DFT results

We ran RPBE ΔSCF on r2SCAN+rVV10 geometries on a Cl atom (bonded to 3 Ru of the surface) of the adsorbed product of the step MoCl5 → MoCl4* + Cl* on bare Ru(0001) surface (adsorbed at an areal density of 0.99/nm²) (remark: its lab check passed, but had no case like this; the product may have lower forms) and found that its core-level Cl 2p3/2 binding energy (from the Fermi level, calibrated to one measured line) is 198.83 eV. We ran PBEsol ΔSCF on r2SCAN+rVV10 geometries on a Cl atom (in Cl2In; bonded to In) of reacted InCl3 (split into Cl2In (on Co and Si) and Cl (on Co and Si)) on bare CoSi2(111), ending in a Si-Co-Si trilayer (coverage 0.91 per nm²) (remark: its lab check passed, but had no case like this; other products may be lower; a charge-transfer final state, so the main line may lie higher) and found that its core-level Cl 2p3/2 binding energy (from the Fermi level, calibrated to one measured line) is 198.36 eV. When a Cl atom (in Cl3Si; bonded to Si; one of 3 alike) of reacted SiCl4 (split into Cl3Si (on As) and Cl (on Ga)) on bare GaAs(110) (coverage 0.74 per nm²) is calculated with r2SCAN ΔSCF on r2SCAN+rVV10 geometries (remark: its lab check passed, but had no case like this; other products may be lower), the core-level Cl 2p3/2 binding energy (from the vacuum level of the adsorbate-free surface, calibrated to one measured line) is 205.02 eV. We ran PBEsol ΔSCF on r2SCAN+rVV10 geometries on a Cl atom (bonded to Ti of the surface) of the adsorbed product of the step MoO2Cl* → MoO2* + Cl* (earlier: MoO2Cl2 dissociates at its bond to Cl) on bare anatase TiO2(101) (coverage 0.86 per nm²) (remark: its lab check passed, but had no case like this; the product may have lower forms) and found that its core-level Cl 2p3/2 binding energy (from the vacuum level of the adsorbate-free surface, calibrated to one measured line) is 203.14 eV. We ran RPBE ΔSCF on r2SCAN+rVV10 geometries on a Cl atom (bonded to Si, and to Ti of the surface; Cl-Si 2.12 Å, Cl-surface Ti 2.77 Å) of intact adsorbed Si(nPr)Cl3 on clean (100)-oriented TiN surface (adsorbed at an areal density of 0.86/nm²) (remark: its lab check passed, but had no case like this; at best metastable, as a reacted form is lower; a bond of the surface opens) and found that its core-level Cl 2p3/2 binding energy (from the Fermi level, calibrated to one measured line) is 200.40 eV. We ran r2SCAN ΔSCF on r2SCAN+rVV10 geometries on a Cl atom (bonded to Al of the surface) of the adsorbed product of the step HfCl4 → HfCl3* + Cl* on bare Al(111) surface (adsorbed at an areal density of 0.91/nm²) (remark: its lab check passed, but had no case like this; the product may have lower forms) and found that its core-level Cl 2p3/2 binding energy (from the Fermi level, calibrated to one measured line) is 197.99 eV. We ran HSE06 ΔSCF on r2SCAN+rVV10 geometries on a Cl atom (bonded to Al, and to Hf of the surface) of intact adsorbed AlMe2Cl on hydroxylated monoclinic HfO2(-111), with 2.3 terminal OH and 2.3 bridging OH per nm² (coverage 0.76 per nm²) (remark: its lab check passed, but had no case like this) and found that its core-level Cl 2p3/2 binding energy (from the vacuum level of the adsorbate-free surface, calibrated to one measured line) is 203.74 eV. We ran PBEsol ΔSCF on r2SCAN+rVV10 geometries on a Cl atom (bonded to Nb; accepting 2 H bonds from N; one of 5 alike) of intact adsorbed NbCl5 on β-Si3N4(0001) with 6.0 NH2 and 6.0 NH per nm² (coverage 0.67 per nm²) (remark: its lab check passed, but had no case like this; less sure, as electrons probably drifted into a level that the hole pulls down) and found that its core-level Cl 2p3/2 binding energy (from the vacuum level of the adsorbate-free surface, calibrated to one measured line) is 203.00 eV. When a Cl atom (bonded to Mo, and to Ir of the surface; Cl-Mo 2.57 Å, Cl-surface Ir 2.39 Å; one of 2 alike) of intact adsorbed MoCl5 on bare Ir(111) surface (adsorbed at an areal density of 0.98/nm²) is calculated with r2SCAN ΔSCF on r2SCAN+rVV10 geometries (remark: its lab check passed, but had no case like this; may be in another magnetic state), the core-level Cl 2p3/2 binding energy (from the Fermi level, calibrated to one measured line) is 197.71 eV. When a Cl atom (in Cl3Hf; bonded to Hf; one of 3 alike) of the adsorbed product of the step Si-H* + HfCl4 → Si-HfCl3* + HCl on H/Si(100)-(2×1) (1 ML, one H per dimer atom) (adsorbed at an areal density of 0.85/nm²) is calculated with r2SCAN ΔSCF on r2SCAN+rVV10 geometries (remark: its lab check passed, but had no case like this; the product may have lower forms; less sure, as electrons probably drifted into a level that the hole pulls down), the core-level Cl 2p3/2 binding energy (from the vacuum level of the adsorbate-free surface, calibrated to one measured line) is 204.42 eV. When a Cl atom (bonded to Ti, and to 3 Mo of the surface) of intact adsorbed TiCl4 on Mo(110)-(2×1) with 0.5 ML of O in threefold hollow sites (adsorbed at an areal density of 0.89/nm²) is calculated with PBEsol ΔSCF on r2SCAN+rVV10 geometries (remark: its lab check passed, but had no case like this; partly dissociated, with a bond stretched by over 18%; at best metastable, as a reacted form is lower), the core-level Cl 2p3/2 binding energy (from the Fermi level, calibrated to one measured line) is 199.12 eV. We ran r2SCAN ΔSCF on r2SCAN+rVV10 geometries on a Cl atom (bonded to Ta, and to Al of the surface; one of 4 alike) of intact adsorbed TaCl5 on clean (110)-oriented NiAl surface (adsorbed at an areal density of 1.08/nm²) (remark: its lab check passed, but had no case like this) and found that its core-level Cl 2p3/2 binding energy (from the Fermi level, calibrated to one measured line) is 198.93 eV. When a Cl atom (bonded to Al) of intact adsorbed AlMe2Cl on α-cristobalite SiO2(101) surface with 4.9 Si-CH3 groups per nm² (adsorbed at an areal density of 0.61/nm²) is calculated with HSE06 ΔSCF on r2SCAN+rVV10 geometries (remark: its lab check passed, but had no case like this), the core-level Cl 2p3/2 binding energy (from the vacuum level of the adsorbate-free surface, calibrated to one measured line) is 203.26 eV. We ran HSE06 ΔSCF on r2SCAN+rVV10 geometries on a Cl atom (in Cl2Ti; bonded to Ti; one of 2 alike) of the adsorbed product of the step O-H* + O-TiCl3* → (O)2TiCl2* + HCl (earlier: TiCl4 binds at O-H and loses Cl as HCl) on hydroxylated α-Al2O3(0001) surface with 15.3 bridging OH groups per nm² (adsorbed at an areal density of 0.73/nm²) (remark: its lab check passed, but had no case like this; the product may have lower forms) and found that its core-level Cl 2p3/2 binding energy (from the vacuum level of the adsorbate-free surface, calibrated to one measured line) is 202.38 eV. When a Cl atom (in ClSi; bonded to Si) of reacted SiH3Cl (split into ClSi (on Rh) and 3 × H (on Rh)) on bare Rh(111) (coverage 1.01 per nm²) is calculated with r2SCAN ΔSCF on r2SCAN+rVV10 geometries (remark: its lab check passed, but had no case like this; other products may be lower), the core-level Cl 2p3/2 binding energy (from the Fermi level, calibrated to one measured line) is 199.15 eV. When a Cl atom (bonded to In of the surface) of reacted Cl2 (split into Cl (on In) and Cl (on P)) on clean (110)-oriented InP surface (adsorbed at an areal density of 0.68/nm²) is calculated with HSE06 ΔSCF on r2SCAN+rVV10 geometries (remark: its lab check passed, but had no case like this; other products may be lower), the core-level Cl 2p3/2 binding energy (from the vacuum level of the adsorbate-free surface, calibrated to one measured line) is 202.46 eV.